Calculated properties

| Formula | Symmetry | Theory | Result |
|---|---|---|---|
| Pd$_{2}$RhSb | P4/mmm | r2SCAN | Im ε$_{inter}$ at ħω = 3 eV 16; Im ε$_{inter}$ at ħω = 5 eV 7.9 |
| Ni$_{2}$Pt$_{2}$GeSi | P4mm | r2SCAN | Im ε$_{inter}$ at ħω = 3 eV 14; Im ε$_{inter}$ at ħω = 5 eV 11 |
| CoNi | Pmmn | r2SCAN | Im ε$_{inter}$ at ħω = 3 eV 13; Im ε$_{inter}$ at ħω = 5 eV 4.2 |
| CsSn$_{4}$O$_{8}$ | I4/m | r2SCAN | Im ε$_{inter}$ at ħω = 3 eV 0.12; Im ε$_{inter}$ at ħω = 5 eV 1.0 |
| Sc$_{4}$ZrSb$_{5}$ | Immm | r²SCAN+rVV10 | Im ε$_{inter}$ at ħω = 3 eV 15; Im ε$_{inter}$ at ħω = 5 eV 7.9 |
| antiperovskite La$_{3}$AlC | - | r2SCAN | Im ε$_{inter}$ at ħω = 0.5 eV 31; Im ε$_{inter}$ at ħω = 0.75 eV 25; Im ε$_{inter}$ at ħω = 1 eV 21; Im ε$_{inter}$ at ħω = 1.25 eV 23; Im ε$_{inter}$ at ħω = 1.5 eV 22; Im ε$_{inter}$ at ħω = 2 eV 18 |
| SrCaCuAl | R3m | r²SCAN+rVV10 | Im ε$_{inter}$ at ħω = 0.5 eV 61; Im ε$_{inter}$ at ħω = 0.75 eV 39; Im ε$_{inter}$ at ħω = 1 eV 24; Im ε$_{inter}$ at ħω = 1.25 eV 17; Im ε$_{inter}$ at ħω = 1.5 eV 12; Im ε$_{inter}$ at ħω = 2 eV 6.2 |
| LaIrP | I4$_{1}$md | r2SCAN | Im ε$_{inter}$ at ħω = 3 eV 12; Im ε$_{inter}$ at ħω = 5 eV 8.5 |
| La$_{3}$PdIn$_{11}$ | P4/mmm | r2SCAN | Im ε$_{inter}$ at ħω = 0.5 eV 77; Im ε$_{inter}$ at ħω = 0.75 eV 53; Im ε$_{inter}$ at ħω = 1 eV 45; Im ε$_{inter}$ at ħω = 1.25 eV 40; Im ε$_{inter}$ at ħω = 1.5 eV 34; Im ε$_{inter}$ at ħω = 2 eV 24 |
| NbFe4Ir | F-43m | r2SCAN | Im ε$_{inter}$ at ħω = 0.5 eV 92; Im ε$_{inter}$ at ħω = 0.75 eV 70; Im ε$_{inter}$ at ħω = 1 eV 41; Im ε$_{inter}$ at ħω = 1.25 eV 30; Im ε$_{inter}$ at ħω = 1.5 eV 36; Im ε$_{inter}$ at ħω = 2 eV 33 |
| La$_{3}$Ni$_{4}$ | Immm | r2SCAN | Im ε$_{inter}$ at ħω = 3 eV 15; Im ε$_{inter}$ at ħω = 5 eV 5.8 |
| Ca$_{3}$PdN | Pm-3m | r2SCAN | Im ε$_{inter}$ at ħω = 3 eV 12; Im ε$_{inter}$ at ħω = 5 eV 1.9 |
| La$_{2}$NiSiN | P2$_{1}$/m | r2SCAN | Im ε$_{inter}$ at ħω = 3 eV 9.1; Im ε$_{inter}$ at ħω = 5 eV 7.5 |
| ScCuBi2 | P4/nmm | r2SCAN | Im ε$_{inter}$ at ħω = 3 eV 14; Im ε$_{inter}$ at ħω = 5 eV 8.5 |
| La5YSe6 | C2/m | r²SCAN+rVV10 | Im ε$_{inter}$ at ħω = 3 eV 1.5; Im ε$_{inter}$ at ħω = 5 eV 7.4 |
| Pd9AgSb2 | P4/mmm | r2SCAN | Im ε$_{inter}$ at ħω = 0.5 eV 65; Im ε$_{inter}$ at ħω = 0.75 eV 56; Im ε$_{inter}$ at ħω = 1 eV 65; Im ε$_{inter}$ at ħω = 1.25 eV 58; Im ε$_{inter}$ at ħω = 1.5 eV 42; Im ε$_{inter}$ at ħω = 2 eV 26 |
| BaIr$_{4}$In$_{6}$ | I-42m | r2SCAN | Im ε$_{inter}$ at ħω = 3 eV 11; Im ε$_{inter}$ at ħω = 5 eV 8.8 |
| VNiRh$_{2}$ | P4/mmm | r2SCAN | Im ε$_{inter}$ at ħω = 0.5 eV 43; Im ε$_{inter}$ at ħω = 0.75 eV 57; Im ε$_{inter}$ at ħω = 1 eV 72; Im ε$_{inter}$ at ħω = 1.25 eV 73; Im ε$_{inter}$ at ħω = 1.5 eV 67; Im ε$_{inter}$ at ħω = 2 eV 53 |
| Sr3Ir2C | C2/c | r2SCAN | Im ε$_{inter}$ at ħω = 3 eV 8.0; Im ε$_{inter}$ at ħω = 5 eV 4.7 |
| SrPd2Pt | R-3m | r2SCAN | Im ε$_{inter}$ at ħω = 0.5 eV 46; Im ε$_{inter}$ at ħω = 0.75 eV 43; Im ε$_{inter}$ at ħω = 1 eV 46; Im ε$_{inter}$ at ħω = 1.25 eV 40; Im ε$_{inter}$ at ħω = 1.5 eV 26; Im ε$_{inter}$ at ħω = 2 eV 20 |
| TaNb3In | C2/m | r2SCAN | Im ε$_{inter}$ at ħω = 3 eV 19; Im ε$_{inter}$ at ħω = 5 eV 14 |
| Sr$_{2}$Pd$_{3}$ZnGe$_{4}$ | P-4m2 | r2SCAN | Im ε$_{inter}$ at ħω = 3 eV 6.5; Im ε$_{inter}$ at ħω = 5 eV 7.4 |
| CaIrBi2 | P4/nmm | r²SCAN+rVV10 | Im ε$_{inter}$ at ħω = 3 eV 9.3; Im ε$_{inter}$ at ħω = 5 eV 8.6 |
| Hf$_{5}$PdSn$_{3}$ | P6$_{3}$/mcm | r2SCAN | Im ε$_{inter}$ at ħω = 3 eV 13; Im ε$_{inter}$ at ħω = 5 eV 12 |
| ScPd$_{4}$Ag | C2/m | r2SCAN | Im ε$_{inter}$ at ħω = 0.5 eV 45; Im ε$_{inter}$ at ħω = 0.75 eV 28; Im ε$_{inter}$ at ħω = 1 eV 27; Im ε$_{inter}$ at ħω = 1.25 eV 25; Im ε$_{inter}$ at ħω = 1.5 eV 24; Im ε$_{inter}$ at ħω = 2 eV 26 |
| Rh$_{2}$SnS$_{3}$ | P-3m1 | r2SCAN | Im ε$_{inter}$ at ħω = 3 eV 14; Im ε$_{inter}$ at ħω = 5 eV 7.7 |
| Ca2RuPdSn4 | Amm2 | r2SCAN | Im ε$_{inter}$ at ħω = 3 eV 13; Im ε$_{inter}$ at ħω = 5 eV 8.3 |
| TaNb$_{2}$As | I-4 | r2SCAN | Im ε$_{inter}$ at ħω = 0.5 eV 88; Im ε$_{inter}$ at ħω = 0.75 eV 66; Im ε$_{inter}$ at ħω = 1 eV 52; Im ε$_{inter}$ at ħω = 1.25 eV 38; Im ε$_{inter}$ at ħω = 1.5 eV 35; Im ε$_{inter}$ at ħω = 2 eV 25 |
| Ag$_{2}$PtBr$_{5}$ | Cmcm | r²SCAN+rVV10 | Im ε$_{inter}$ at ħω = 0.5 eV 0.06; Im ε$_{inter}$ at ħω = 0.75 eV 0.29; Im ε$_{inter}$ at ħω = 1 eV 0.50; Im ε$_{inter}$ at ħω = 1.25 eV 0.57; Im ε$_{inter}$ at ħω = 1.5 eV 0.89; Im ε$_{inter}$ at ħω = 2 eV 1.8 |
| Mn$_{3}$Co | P4/mmm | r2SCAN | Im ε$_{inter}$ at ħω = 3 eV 18; Im ε$_{inter}$ at ħω = 5 eV 6.9 |
| Cu$_{2}$Al | Cmcm | r2SCAN | Im ε$_{inter}$ at ħω = 0.5 eV 38; Im ε$_{inter}$ at ħω = 0.75 eV 23; Im ε$_{inter}$ at ħω = 1 eV 12; Im ε$_{inter}$ at ħω = 1.25 eV 7.4; Im ε$_{inter}$ at ħω = 1.5 eV 7.0; Im ε$_{inter}$ at ħω = 2 eV 10 |
| Sr$_{4}$IrZn$_{3}$ | Pmm2 | r2SCAN | Im ε$_{inter}$ at ħω = 0.5 eV 65; Im ε$_{inter}$ at ħω = 0.75 eV 38; Im ε$_{inter}$ at ħω = 1 eV 31; Im ε$_{inter}$ at ħω = 1.25 eV 20; Im ε$_{inter}$ at ħω = 1.5 eV 13; Im ε$_{inter}$ at ħω = 2 eV 11 |